Computed values

orthorhombic ordered Si₀.₅Ge₀.₅O₂ in No. 65 by GW (G0W0 from PBE) → computed bandgap 5.34 eV
monoclinic CaGe₂O₈Pb₃ in No. 5, uniaxial strain ε = +0.5% along [010] by r²SCAN (remark: doubtful) → hole conductivity effective mass (directional harmonic mean) 1.853 m₀